{"compound": "tBuOH adsorbed on Si0.5Ge0.5(100)-(2×1), with one H on each dimer atom", "system": "coverage 0.82 per nm², intact", "method": "r2SCAN+rVV10", "remark": "one random arrangement of the alloy; at best metastable, as a reacted form is lower in r2SCAN+rVV10", "min. nonbonded d(H···Ge), H in adsorbate, Ge in surface [Å]": 2.92}